First-principles data

Rb<sub>3</sub>Ba<sub>7</sub>Ni<sub>5</sub>Ir<sub>5</sub>O<sub>30</sub> (P3m1) by DFT (r2SCAN) (remark: the magnetic order is undecided) -> largest atom-resolved magnetic moment 1.77 μB, saturation magnetization 0.35 T, abs(P(E<sub>F</sub>)) 100 %
Mn3Fe9O16 (P21/m) by r²SCAN+U -> largest atom-resolved magnetic moment 3.99 μB, saturation magnetization 0.72 T, ferromagnetic stabilization energy relative to the lowest competing magnetic order -178 meV per magnetic atom
Fe<sub>5</sub>AgSe<sub>2</sub> (P4/mmm) by r²SCAN+rVV10 (remark: the magnetic order is undecided) -> largest atom-resolved magnetic moment 3.09 μB, saturation magnetization 1.23 T, abs(P(E<sub>F</sub>)) 51 %, ferromagnetic stabilization energy relative to the lowest competing magnetic order 0.0 meV per magnetic atom
monoclinic CrF8Ti (P21) by r²SCAN+U+rVV10 (remark: the magnetic order is undecided) -> largest atom-resolved magnetic moment 1.56 μB, saturation magnetization 0.20 T, ferromagnetic stabilization energy relative to the lowest competing magnetic order 0.0 meV per magnetic atom
Sr<sub>2</sub>Y<sub>2</sub>CP<sub>2</sub> (P4mm) by DFT (r2SCAN) (remark: the magnetic order is undecided) -> largest atom-resolved magnetic moment 0.05 μB, saturation magnetization 0.01 T, abs(P(E<sub>F</sub>)) 21 %
Y5Fe4CoB5 (P4/n) by DFT (r2SCAN) (remark: the magnetic order is undecided) -> largest atom-resolved magnetic moment 1.68 μB, saturation magnetization 0.31 T, abs(P(E<sub>F</sub>)) 30 %, ferromagnetic stabilization energy relative to the lowest competing magnetic order 3 meV per magnetic atom
Cr<sub>9</sub>Te (P4/nmm) by r²SCAN+rVV10 (remark: the magnetic order is undecided) -> largest atom-resolved magnetic moment 2.97 μB, saturation magnetization 0.30 T, abs(P(E<sub>F</sub>)) 44 %
BaCoZnAs<sub>2</sub> (Imma) by DFT (r2SCAN) -> largest atom-resolved magnetic moment 1.93 μB, saturation magnetization 0.00 T, abs(P(E<sub>F</sub>)) 0.00 %, ferromagnetic stabilization energy relative to the lowest competing magnetic order -110 meV per magnetic atom
ScTi<sub>2</sub>Mn (P6<sub>3</sub>/mmc) by DFT (r2SCAN) -> largest atom-resolved magnetic moment 3.77 μB, saturation magnetization 0.40 T, abs(P(E<sub>F</sub>)) 19 %, ferromagnetic stabilization energy relative to the lowest competing magnetic order 59 meV per magnetic atom
CoHfSnO6 (P21212) by r²SCAN+U+rVV10 -> largest atom-resolved magnetic moment 0.90 μB, saturation magnetization 0.00 T
Gd2Ni2O5 (P4/mmm) by r²SCAN+U -> largest atom-resolved magnetic moment 6.96 μB, saturation magnetization 0.00 T, ferromagnetic stabilization energy relative to the lowest competing magnetic order -92 meV per magnetic atom
vanadium arsenide (VAs) (P6<sub>3</sub>/mmc) by DFT (r2SCAN) -> largest atom-resolved magnetic moment 1.71 μB, saturation magnetization 0.00 T, abs(P(E<sub>F</sub>)) 0.00 %, ferromagnetic stabilization energy relative to the lowest competing magnetic order -89.5 meV per magnetic atom
ferric sulfide (Fe<sub>2</sub>S<sub>3</sub>) (R-3c) by r²SCAN+rVV10 -> largest atom-resolved magnetic moment 3.39 μB, saturation magnetization 0.00 T, ferromagnetic stabilization energy relative to the lowest competing magnetic order -174.3 meV per magnetic atom
KCu<sub>2</sub>Cl<sub>4</sub>F (P-1) by DFT (r2SCAN) (remark: the magnetic order is undecided) -> largest atom-resolved magnetic moment 0.70 μB, saturation magnetization 0.00 T, ferromagnetic stabilization energy relative to the lowest competing magnetic order -8 meV per magnetic atom
VWNi<sub>2</sub> (P-1) by DFT (r2SCAN) -> largest atom-resolved magnetic moment 0.66 μB, saturation magnetization 0.00 T, abs(P(E<sub>F</sub>)) 0.00 %, ferromagnetic stabilization energy relative to the lowest competing magnetic order -4 meV per magnetic atom
CoScVO<sub>4</sub> (Imma) by r²SCAN+U -> largest atom-resolved magnetic moment 2.50 μB, saturation magnetization 0.15 T, ferromagnetic stabilization energy relative to the lowest competing magnetic order -41 meV per magnetic atom
GeRuO4 (P-421m) by DFT (r2SCAN) -> largest atom-resolved magnetic moment 0.99 μB, saturation magnetization 0.00 T, ferromagnetic stabilization energy relative to the lowest competing magnetic order -178 meV per magnetic atom
Sr<sub>2</sub>YCoO<sub>5</sub> (Pnma) by r²SCAN+U -> largest atom-resolved magnetic moment 1.79 μB, saturation magnetization 0.00 T, ferromagnetic stabilization energy relative to the lowest competing magnetic order -2 meV per magnetic atom
Ca<sub>3</sub>Ru (R-3m) by DFT (r2SCAN) (remark: the magnetic order is undecided) -> largest atom-resolved magnetic moment 0.08 μB, saturation magnetization 0.02 T, abs(P(E<sub>F</sub>)) 8 %
K<sub>2</sub>Ti<sub>5</sub>Se<sub>8</sub> (P2/m) by DFT (r2SCAN) (remark: the magnetic order is undecided) -> largest atom-resolved magnetic moment 0.89 μB, saturation magnetization 0.14 T, abs(P(E<sub>F</sub>)) 71 %, ferromagnetic stabilization energy relative to the lowest competing magnetic order 0.0 meV per magnetic atom
BaYCu<sub>2</sub>O<sub>5</sub> (P4/mmm) by DFT (r2SCAN) -> largest atom-resolved magnetic moment 0.64 μB, saturation magnetization 0.00 T, abs(P(E<sub>F</sub>)) 0.00 %, ferromagnetic stabilization energy relative to the lowest competing magnetic order -51 meV per magnetic atom
Mn<sub>3</sub>Cu<sub>4</sub>Te (Amm2) by DFT (r2SCAN) -> largest atom-resolved magnetic moment 3.92 μB, saturation magnetization 0.00 T, abs(P(E<sub>F</sub>)) 0.00 %, ferromagnetic stabilization energy relative to the lowest competing magnetic order -94 meV per magnetic atom
V<sub>9</sub>Cr<sub>3</sub>Ni<sub>4</sub> (P4<sub>2</sub>/mmc) by DFT (r2SCAN) -> largest atom-resolved magnetic moment 2.32 μB, saturation magnetization 0.00 T, abs(P(E<sub>F</sub>)) 0.00 %, ferromagnetic stabilization energy relative to the lowest competing magnetic order -186 meV per magnetic atom
Y<sub>2</sub>MoO<sub>5</sub> (Pnma) by DFT (r2SCAN) -> largest atom-resolved magnetic moment 0.84 μB, saturation magnetization 0.00 T, ferromagnetic stabilization energy relative to the lowest competing magnetic order -48 meV per magnetic atom
Ti<sub>4</sub>RuGe (P-3m1) by DFT (r2SCAN) (remark: the magnetic order is undecided) -> largest atom-resolved magnetic moment 1.22 μB, saturation magnetization 0.07 T, abs(P(E<sub>F</sub>)) 12 %, ferromagnetic stabilization energy relative to the lowest competing magnetic order -4 meV per magnetic atom
diiron arsenide (Fe<sub>2</sub>As) (Amm2) by DFT (r2SCAN) -> largest atom-resolved magnetic moment 2.93 μB, saturation magnetization 0.00 T, abs(P(E<sub>F</sub>)) 0.00 %, ferromagnetic stabilization energy relative to the lowest competing magnetic order -26 meV per magnetic atom; vs experiment: Fe2As (Cu2Sb type, P4/nmm): ordered moment 2.05 μB (for Fe, site M(II))
Ba<sub>5</sub>Ti<sub>2</sub>Tc<sub>2</sub>O<sub>13</sub> (Cmcm) by DFT (r2SCAN) -> largest atom-resolved magnetic moment 1.58 μB, saturation magnetization 0.00 T, ferromagnetic stabilization energy relative to the lowest competing magnetic order -87 meV per magnetic atom
Ni<sub>9</sub>Sn (P-3m1) by DFT (r2SCAN) (remark: the magnetic order is undecided) -> largest atom-resolved magnetic moment 0.85 μB, saturation magnetization 0.00 T, abs(P(E<sub>F</sub>)) 0.00 %, ferromagnetic stabilization energy relative to the lowest competing magnetic order -2 meV per magnetic atom
Ca<sub>3</sub>RuCu<sub>2</sub> (P2<sub>1</sub>/m) by DFT (r2SCAN) -> largest atom-resolved magnetic moment 0.10 μB, saturation magnetization 0.00 T, abs(P(E<sub>F</sub>)) 1 %, ferromagnetic stabilization energy relative to the lowest competing magnetic order 31 meV per magnetic atom
NbMnC2 (R-3m) by DFT (r2SCAN) (remark: the magnetic order is undecided) -> largest atom-resolved magnetic moment 2.45 μB, saturation magnetization 0.66 T, abs(P(E<sub>F</sub>)) 28 %, ferromagnetic stabilization energy relative to the lowest competing magnetic order 4 meV per magnetic atom
Mn<sub>5</sub>CoP<sub>5</sub> (Cmc2<sub>1</sub>) by r²SCAN+rVV10 (remark: the magnetic order is undecided) -> largest atom-resolved magnetic moment 3.40 μB, saturation magnetization 0.00 T, abs(P(E<sub>F</sub>)) 0.00 %, ferromagnetic stabilization energy relative to the lowest competing magnetic order -81.6 meV per magnetic atom
Ti<sub>5</sub>Fe<sub>2</sub>GaC<sub>5</sub> (P4/mmm) by DFT (PBEsol) -> largest atom-resolved magnetic moment 1.74 μB, saturation magnetization 0.00 T, abs(P(E<sub>F</sub>)) 0.00 %, ferromagnetic stabilization energy relative to the lowest competing magnetic order -20 meV per magnetic atom